First-principles data

Q: What does DFT-PBEsol give for CuAgZnSiS<sub>2</sub>Te<sub>2</sub> (C2)?
A: The ΔE<sub>mix</sub> vs. Fmm2 Cu<sub>2</sub>ZnSiS<sub>2</sub>Te<sub>2</sub> and Fmm2 Ag<sub>2</sub>ZnSiS<sub>2</sub>Te<sub>2</sub> is 3.014 meV per atom.